Simulation summary

With TASK on r²SCAN geometries, we obtain for rhombohedral InGaZnO4 (R3m) with I substituting for 2.78% of the O (1.4×10²¹ dopants per cm³) (Ga and Zn on distinct layers, neutral supercell dopants, site coordinated by 1 Ga + 3 Zn, host r2SCAN lattice constants, SOC neglected) (remark: the same calculation in HSE06 missed its lab check) a theoretical electron-induced band gap change in the pristine host (jellium model, equal carrier density) of -0.034 eV, an absorption-edge blueshift for the pristine host with as many added electrons and a uniform compensating background of 1.243 eV, a m*_opt (undoped host + jellium, same electron concentration) of 0.473 m0 and an unscreened ħω_p (undoped host, same electron count, jellium background) of 1.99 eV. With TASK on r²SCAN geometries, we obtain for B-doped Si3Ge (P-4m2, 1.04% of Si sites substituted, 3.8×10²⁰ cm⁻³) (ordered alloy, neutral dopant array, 4 Si nearest neighbours, unrelaxed cell (undoped r2SCAN lattice), site symmetry -42m, SOC off) (remark: the same calculation in HSE06 missed its lab check; another form is close in energy, and other methods may prefer it) a theoretical E_g(charged) − E_g(neutral) for the undoped host with as many holes in jellium of 0.008 eV, an optical mass of the pristine host at the same hole density with compensating jellium of 0.295 m0 and an unscreened ħω_p (undoped host, same hole concentration in jellium) of 1.33 eV. Calculations on Sn-doped InAs (F-43m, 5.6×10²⁰ cm⁻³, 3.12% of As sites substituted) (periodically repeated neutral impurity, at the pure host's r2SCAN+rVV10 lattice constants, SOC not included) with HSE06 on r²SCAN geometries (remark: this method missed its lab check) yield a theoretical E_g(charged) − E_g(neutral) for the undoped host with as many holes in jellium of -0.008 eV, an optical bandgap increase of the undoped host with as many holes in a homogeneous neutralizing background of 0.382 eV, an optical mass of the pristine host at the same hole density with compensating jellium of 0.449 m0 and an unscreened ħω_p (undoped host, same hole concentration in jellium) of 1.31 eV. Calculations on Cl-doped ZnSe (F-43m, 3.4×10²⁰ cm⁻³, 1.56% of Se sites substituted) (periodic neutral impurities, r2SCAN lattice of the undoped host, spin-orbit coupling neglected) with LAK on r²SCAN geometries (remark: the same calculation in HSE06 missed its lab check) yield a theoretical electron-induced band gap change in the pristine host (jellium model, equal carrier density) of -0.003 eV, an absorption-edge blueshift for the pristine host with as many added electrons and a uniform compensating background of 0.874 eV, a m*_opt (undoped host + jellium, same electron concentration) of 0.312 m0 and an unscreened ħω_p (undoped host, same electron count, jellium background) of 1.23 eV. Calculations on Li-doped ZnSe (F-43m, 6.9×10²⁰ cm⁻³, 3.12% of Zn sites substituted) (periodic neutral impurities, r2SCAN lattice of the undoped host, spin-orbit coupling neglected) with r²SCAN (remark: the same calculation in HSE06 missed its lab check) yield a theoretical E_g(charged) − E_g(neutral) for the undoped host with as many holes in jellium of 0.019 eV, an optical bandgap increase of the undoped host with as many holes in a homogeneous neutralizing background of 0.290 eV, an optical mass of the pristine host at the same hole density with compensating jellium of 0.698 m0 and an unscreened ħω_p (undoped host, same hole concentration in jellium) of 1.16 eV. With TASK on r²SCAN geometries, we obtain for SiGe (F-43m) with V on 6.25% of the Si sites (1.5×10²¹ cm⁻³) (ordered alloy, periodic array of neutral dopants, at the undoped r2SCAN lattice, no spin-orbit coupling) (remark: the same calculation in HSE06 missed its lab check) a theoretical E_g(charged) − E_g(neutral) for the undoped host with as many holes in jellium of 0.035 eV, an optical mass of the pristine host at the same hole density with compensating jellium of 0.322 m0 and an unscreened ħω_p (undoped host, same hole concentration in jellium) of 2.50 eV. Calculations on cubic BN (F-43m) with Be on 3.12% of the B sites (2.7×10²¹ cm⁻³) (periodic array of neutral dopants, at the undoped r2SCAN lattice, no spin-orbit coupling) with LAK on r²SCAN geometries (remark: the same calculation in HSE06 missed its lab check) yield a theoretical E_g(charged) − E_g(neutral) for the undoped host with as many holes in jellium of 0.054 eV, an optical mass of the pristine host at the same hole density with compensating jellium of 0.721 m0 and an unscreened ħω_p (undoped host, same hole concentration in jellium) of 2.25 eV. With TASK on r²SCAN geometries, we obtain for AlSb (F-43m) with Cd on 1.56% of the Al sites (2.7×10²⁰ cm⁻³) (periodic array of neutral dopants, at the undoped r2SCAN+rVV10 lattice, no spin-orbit coupling) (remark: the same calculation in HSE06 missed its lab check) a theoretical E_g(charged) − E_g(neutral) for the undoped host with as many holes in jellium of 0.010 eV, an optical mass of the pristine host at the same hole density with compensating jellium of 0.395 m0 and an unscreened ħω_p (undoped host, same hole concentration in jellium) of 0.967 eV. Calculations on Sn-doped cubic BN (F-43m) with 1.56% of the B sites substituted (1.3×10²¹ cm⁻³) (periodic neutral impurities, r2SCAN lattice of the undoped host, spin-orbit coupling neglected) with TASK on r²SCAN geometries (remark: the same calculation in HSE06 missed its lab check) yield a theoretical electron-induced band gap change in the pristine host (jellium model, equal carrier density) of -0.031 eV, a m*_opt (undoped host + jellium, same electron concentration) of 0.396 m0 and an unscreened ħω_p (undoped host, same electron count, jellium background) of 2.15 eV. With TASK on r²SCAN geometries, we obtain for heavily sulfur-doped BP (F-43m, 2.7×10²¹ dopant atoms/cm³ on 6.25% of the phosphorus sites) (periodic neutral impurities, r2SCAN lattice of the undoped host, spin-orbit coupling neglected) (remark: the same calculation in HSE06 missed its lab check) a theoretical electron-induced band gap change in the pristine host (jellium model, equal carrier density) of -0.038 eV, a m*_opt (undoped host + jellium, same electron concentration) of 0.416 m0 and an unscreened ħω_p (undoped host, same electron count, jellium background) of 2.98 eV. With HSE06 on r²SCAN geometries, we obtain for CdTe (F-43m) with Sb on 3.12% of the Te sites (4.5×10²⁰ cm⁻³) (periodic array of neutral dopants, at the undoped r2SCAN+rVV10 lattice, no spin-orbit coupling) (remark: this method missed its lab check) a theoretical E_g(charged) − E_g(neutral) for the undoped host with as many holes in jellium of 0.000 eV, an optical bandgap increase of the undoped host with as many holes in a homogeneous neutralizing background of 0.265 eV, an optical mass of the pristine host at the same hole density with compensating jellium of 0.591 m0 and an unscreened ħω_p (undoped host, same hole concentration in jellium) of 1.03 eV. Calculations on cubic ZnS (F-43m) doped with I on 3.12% of the S sites (8.0×10²⁰ cm⁻³) (periodic neutral impurities, r2SCAN lattice of the undoped host, spin-orbit coupling neglected) with TASK on r²SCAN geometries (remark: the same calculation in HSE06 missed its lab check) yield a theoretical electron-induced band gap change in the pristine host (jellium model, equal carrier density) of -0.052 eV.